First-principles data

HfZrO4 (Pc), C on O's site, on the O site with 2 Hf + 2 Zr neighbours at a mean 2.19 Å, net spin 0 μB at charge +2 and 1 μB at charge +1, in a metastable form at charge +1 by DFT-r2SCAN (remark: it has rearranged away from the named sites; one charge is never the lowest (negative U); this method missed its lab check) → (2+/1+) CTL above the VBM 3.57 eV, (2+/1+) CTL below the CBM 0.90 eV
amorphous SiO2 with one OH group to six Si, containing one interstitial Ag atom, most stable site in each amorphous cell, cell-averaged by DFT-r2SCAN (remark: not checked against measurements; the glass is a bond-switching model) → (1+/1-) CTL above the VBM 4.24 eV
Ta on Hf's site in free-standing monolayer 1T-HfS2 by r2SCAN+rVV10 (remark: depends on the cell's size; such values missed their lab check) → (0/1-) CTL above the VBM 1.64 eV, (0/1-) CTL below the CBM -0.01 eV, (0/-1) transition level referenced to vacuum -5.07 eV
a-SiOₓ with x = 1.5 and one extra Rh atom, most stable site in each amorphous cell, cell-averaged by PBEsol on r2SCAN geometries (remark: not checked against measurements; the glass is a bond-switching model) → (1+/0) CTL above the VBM 1.14 eV, (0/1-) CTL above the VBM 1.37 eV